Crystal; Symmetry; Case; Functional; CBM effective mass [mₑ]
SnBr2; Pnma; -; rSCAN; 0.58
ordered GeSe0.75Te0.25; Pm; -1.6% uniaxial deformation along [010]; rev-vdW-DF2; 0.23
Al4CO4; Cmc21; +4.5% shear strain between [010] and [100]; LDA; 0.39
CsNaZnS2; C2/c; -; r²SCAN+D3(BJ); 0.28
ordered BiIn0.5Ga0.5CO; P3m1; using the Y2InGaC2O2 cell parameters; WC; 0.23
Hg3Cd5S7Se; P3m1; -; GLLB-SC; 0.10
ScSb3Se4Te2; -; sheet, +3% uniaxial strain in its plane, at right angles to a shortest lattice vector, other dimensions held; LAK; 0.22
AgAlO2; Pna21; -; HSE06; 0.38